DFT results

Ca₂GeZn in Fm-3m, #225; PBEsol; mean atomic volume: 23.1 Å³/atom
CPb₂Sc₄ in I4/mmm, #139; r2SCAN+SOC; mean atomic volume: 21.5 Å³/atom